DFT results

formula & space group & system & method & defect formation enthalpy ΔH_f [eV] \\
\hline
Sr3Fe3NbSi2O14 & No. 150 & neutral v_Si center, Si-rich limit & r2SCAN+U & 12.55 \\
La2MoO6 & No. 142 & neutral v_La center, La-rich limit & r²SCAN & 13.07 \\
Zr3AlC2 MAX phase & - & neutral v_Al center, Al-rich limit & r²SCAN & 2.33 \\
K3BS3 & No. 14 & neutral v_K center, in the potassium-rich limit, 4e position at fractional coordinates 0.28, 0.68, 0.89 & r2SCAN+rVV10 & 3.06 \\
CaLa2Cu2O6 & No. 139 & neutral v_Cu center, Cu-rich limit & r²SCAN & 1.66 \\
fergusonite LuNbO4 & C2/c & neutral O vacancy, site 8f at 0.25 0.03 0.79, O-rich & r²SCAN & 6.08 \\
Tl7Ag36Te22 & Fm-3m & neutral Tl vacancy, site 4a at 0 0 0, Tl-rich & r2SCAN+rVV10 & 0.88 \\
Na4PuO4(OH)3·2H2O & No. 2 & neutral v_Na center, Wyckoff position 2i (0.45, 0.16, 0.92), Na-rich limit & r²SCAN & 4.80 \\